Calculated properties

When ScCo3B2 (space group P6/mmm) is calculated with MS-B86bl, the electronic density of states near the Fermi level (within about 0.4 eV) is 0.539 states/eV per atom.
When δ-Ni2Al3 is calculated with r²SCAN, the electronic density of states near the Fermi level (within about 0.4 eV) is 0.261 states/eV per atom and the Γ-point frequency of the computational cell's topmost phonon branch is 389.1 1/cm.
When Ba4Pt2ZnCuSb4 (space group Imm2) is calculated with r²SCAN, the electronic density of states near the Fermi level (within about 0.4 eV) is 0.212 states/eV per atom.
When Ti8ZnCd (space group Cmmm) is calculated with optB88-vdW, the electronic density of states near the Fermi level (within about 0.4 eV) is 1.293 states/eV per atom.
We ran HSE06+D3(BJ) on TaMo3Se7Te (space group P3m1) (pressure: 4.5 GPa) and found that its electronic density of states near the Fermi level (within about 0.4 eV) is 0.179 states/eV per atom.
We ran r2SCAN+rVV10 on TiGe (space group Cmcm) and found that its electronic density of states near the Fermi level (within about 0.4 eV) is 0.469 states/eV per atom.
When FeIn (space group Cmmm) is calculated with optB88-vdW, the electronic density of states near the Fermi level (within about 0.4 eV) is 0.796 states/eV per atom, the spin polarization ratio near the Fermi energy is -44.14 % and the largest single-site spin moment (m_max) is 2.094 μB.
We ran PBEsol on rock-salt InP (remark: doubtful) and found that its electronic density of states near the Fermi level (within about 0.4 eV) is 0.495 states/eV per atom.
We ran PBEsol on Ba3SrGa4Si4 (space group P-6m2) (ε_[0001] = -1.5%, uniaxial) and found that its electronic density of states near the Fermi level (within about 0.4 eV) is 0.460 states/eV per atom, its energy relative to the unstrained structure is 1.342 meV/atom and its tension-positive uniaxial stress is -1.154 GPa.
When Re9C2N (space group P-62m) is calculated with r2SCAN+rVV10, the electronic density of states near the Fermi level (within about 0.4 eV) is 0.400 states/eV per atom.
We ran r²SCAN on La6BiS12 (space group R-3) (remark: doubtful) and found that its electronic density of states near the Fermi level (within about 0.4 eV) is 0.318 states/eV per atom.
When NbWRu6Si4 (space group I4/mmm) (pressure: 4 GPa) is calculated with optPBE-vdW, the electronic density of states near the Fermi level (within about 0.4 eV) is 0.518 states/eV per atom.
When Pd4Cu (space group Fmmm) is calculated with r²SCAN, the electronic density of states near the Fermi level (within about 0.4 eV) is 1.367 states/eV per atom.
When La2CuPtAu2Ge4 (space group C222) is calculated with vdW-DF-C09, the electronic density of states near the Fermi level (within about 0.4 eV) is 0.346 states/eV per atom.
We ran r²SCAN on Zr4CdGa (space group I422) and found that its electronic density of states near the Fermi level (within about 0.4 eV) is 1.080 states/eV per atom and its Γ-point frequency of the computational cell's topmost phonon branch is 251.1 1/cm.
When IrO2 (space group P42/mnm) is calculated with LDA, the electronic density of states near the Fermi level (within about 0.4 eV) is 0.446 states/eV per atom.